First-principles data

With PBE0-D3(BJ)//ωB97X-D3(BJ), we obtain for bond breaking in a free TeH molecule to give neutral Te and H atoms (remark: not checked against measurements) a bond dissociation energy at 0 K of 2.71 eV.
Calculations on the gas-phase dissociation EtCOMe → CH3CO + C2H5 (parent molecule: 2-butanone) with r²SCAN-D4//ωB97X-D3(BJ) (remark: not checked against measurements) yield a bond dissociation energy at 0 K of 3.23 eV.
With r²SCAN-D4//ωB97X-D3(BJ), we obtain for the gas-phase dissociation CoClBr2 → CoClBr + Br (remark: not checked against measurements) a bond dissociation energy at 0 K of 2.06 eV.
With r²SCAN-D4//ωB97X-D3(BJ), we obtain for bond scission in a free Ir(NH₃) molecule yielding Ir and NH₃ (remark: not checked against measurements) a bond dissociation energy at 0 K of 1.03 eV.